Computed values

Formula & Symmetry & Method & Remark & Bi$_2$Te$_3$–Sb$_2$Te$_3$ mixing energy (R$\bar{3}$m endmembers as reference) [meV per atom] \\
\hline
BiSbTe3 & P2/m & PET-OMat-S+D3(BJ) (machine-learned potential) & doubtful & 0.999 \\
Bi1 Sb7 Te12 & R3m, No. 160 & PBE+D3(BJ) & - & 1.087 \\